Calculated properties

We ran HISS+SOC on ordered Sn<sub>0.25</sub>Ge<sub>0.125</sub>Si<sub>0.625</sub> (P3m1) (-0.8% biaxial strain in the (0001) plane) (remark: doubtful) and found that its calculated electronic band gap is 0.4 eV.